- Si diffusion at the SiO₂/Si(001) interface via the O–Si⁴⁺–O path (model A, hop around site 1, ∠Si–O–Si = 118° and 132°): HSE06 (VASP, on relaxed structures, arrangements: 3) defect formation energy relative to the atom in c-Si 4.81 eV
- Si(111)/SiO₂ interfacial S jump (path Si⁰-Si³⁺-O, model E, entry no. 33, r(Si-Si) = 2.43 Å, θ(Si-O-Si) = 131°): HSE06 hybrid DFT defect formation energy relative to the atom in c-Si -2.90 eV, E_final − E_initial for the jump 3.87 eV, activation barrier E_a for the diffusion jump 4.58 eV
- O jump along Si(0)-Si(2+)-O in model B of the SiO₂/Si(001) interface (entry 20, with Si-Si bond length 2.36 Å and Si-O-Si bond angle 142°): HSE06 hybrid DFT defect formation energy relative to the atom in c-Si -1.17 eV
- Ge migration along the Si⁰–Si²⁺–O path at the Si(001)/SiO₂ interface (model A, entry 38, Si–Si distance 2.34 Å, Si–O–Si angle 143°): HSE06 (VASP, on a learned potential's structure, mesh: 2, spin orbit: False) defect formation energy relative to the atom in c-Si 5.20 eV
- P migration along the Si⁰–Si²⁺–O path at the Si(111)/SiO₂ interface under -3.1% strain (model A, entry 60, Si–Si distance 2.39 Å, Si–O–Si angle 147°): r²SCAN (VASP, relaxed, arrangements: 3) defect formation energy relative to the atom in c-Si 1.01 eV
- P hopping along Si³⁺-NH(for O)-Si³⁺ at a Si(110)/SiO2 interface, model G (across 4: Si-O-Si 125°): r²SCAN (VASP, relaxed, cutoff ev: 600, force limit: 0.02, mesh: 3) defect formation energy relative to the atom in c-Si 4.51 eV
- Sb hopping along Si²⁺-Si³⁺-O at a Si(001)/SiO2 interface, model B (entry 6: Si-Si 2.32 Å, Si-O-Si 137°): HSE06 hybrid DFT defect formation energy relative to the atom in c-Si 4.27 eV, E_final − E_initial for the jump -0.650 eV, activation barrier E_a for the diffusion jump 0 eV
- atom of sodium moving across linkage 15 (Si²⁺-O-Si⁴⁺, bond angle of 142 degrees) in model A of the interface between Si(001) and SiO₂: r²SCAN (CP2K, on a learned potential's structure, repeats: 2x1x1) defect formation energy relative to the atom in c-Si -3.02 eV
- I diffusion along the Si³⁺-Si³⁺-O path in amorphous SiO₂ containing an oxygen vacancy (entry 3, Si-Si distance 2.32 Å, Si-O-Si angle 119°): HSE06 hybrid DFT defect formation energy relative to the atom in c-Si -1.66 eV, activation barrier E_a for the diffusion jump 2.99 eV
- B hopping along Si⁰-Si³⁺-O at a rough Si(001)/SiO2 interface (entry 19: Si-Si 2.35 Å, Si-O-Si 140°): HSE06 hybrid DFT defect formation energy relative to the atom in c-Si 1.88 eV, E_final − E_initial for the jump 1.17 eV, activation barrier E_a for the diffusion jump 2.26 eV
- Be jump between two O neighbors of Si⁴⁺ in amorphous SiO₂ (structure A, around site 105, Si-O-Si = 148° and 156°): HSE06 hybrid DFT defect formation energy relative to the atom in c-Si -1.17 eV
- P hopping along Ge(for Si¹⁺)-O-Si⁴⁺ at a Si(111)/SiO2 interface, model A (across 35: Si-O-Si 151°): HSE06 (VASP, on a learned potential's structure, spin orbit: False) defect formation energy relative to the atom in c-Si 1.68 eV
- Ga hopping along Si²⁺-O-Si²⁺ at a thick Si(001)/SiO2 interface, model E (across 19: Si-O-Si 150°): HSE06 (VASP, on a learned potential's structure, mesh: 2) defect formation energy relative to the atom in c-Si 3.43 eV
- Mg hopping along O-Sn(for Si⁴⁺)-O at a Si(110)/SiO2 interface, model B (around 23: Si-O-Si 139° and 128°): r²SCAN (VASP, relaxed, arrangements: 3) defect formation energy relative to the atom in c-Si -5.12 eV
- one nitrogen atom moving along the C-O-Si⁴⁺ linkage (one Si⁴⁺ replaced by C) in the amorphous SiO₂ network (model A, across 2, 123° Si-O-Si angle): HSE06 hybrid DFT defect formation energy relative to the atom in c-Si 1.47 eV
- hydrogen diffusing via Si⁰-Si¹⁺-O at a thick interface between (001) silicon and SiO₂ (structure H, entry no. 29, 2.36 Å Si-Si bond, 145° Si-O-Si angle): HSE06 (CP2K, on relaxed structures, arrangements: 3, mesh basis: TZV2P) defect formation energy relative to the atom in c-Si -0.03 eV
- Be migration along O-Ge-O (Ge substituting for Si⁴⁺) in amorphous SiO₂ (model A, around site 135, Si-O-Si angles 171° and 126°): HSE06 hybrid DFT defect formation energy relative to the atom in c-Si -1.87 eV
- As migration along Si⁴⁺-O-Si⁴⁺ in amorphous SiO₂ (model A, across site 1, Si-O-Si angle 119°): HSE06 (CP2K, on relaxed structures, auxiliary basis: admm-tz2p, force limit: 0.02) defect formation energy relative to the atom in c-Si 3.21 eV